crystal	system	theory	remark	result
bare Ge(111), with adatoms and rest atoms (2×2)	etch step SF4(g) → F (on 1 Ge) + SF3 (on 1 Ge) (SF4 breaking its S-F bond), 1.66 nm² cell	r2SCAN+rVV10	so low a frequency is only rough	transition-state imaginary frequency ν‡ (lower limit) 122 cm-1
clean (110) facet of GaAs	etch step (*As)2(*AsH)GaF → the surface without it + GaF(g) (GaF leaving; once the site has reacted with 1 HF), 1.35 nm² cell	r2SCAN+rVV10	a structure isn't fully relaxed; it's only for a move to another site; the saddle may be that of another motion; so low a frequency is only rough	transition-state imaginary frequency ν‡ (lower limit) 124 cm-1
SiO2(101) (α-cristobalite, 4.9 single silanols/nm²)	reaction O-GaMe2* + Me2NNH2 → O-GaMe(NHNMe2)* + CH4 (co-reactant's ligand exchange; following O-H* + GaMe3 → O-GaMe2* + CH4; the grafted Ga is bonded to one O and one OH of the surface), 1.63 nm² cell	r2SCAN+rVV10	-	transition-state ν_imag (lower bound) 851 cm-1
NH2/NH-terminated β-Si3N4(0001) (6.0 NH2/nm², 6.0 NH/nm²)	etch step (*N)SiF3 + H(g) → *N• + SiHF3(g) (H• breaking the last Si-N back bond, from the Si side; once the site has reacted with 2 HF), 1.50 nm² cell	r2SCAN+rVV10	the saddle covers only a later part of the step; so low a frequency is only rough	transition-state imaginary frequency ν‡ (lower limit) 94 cm-1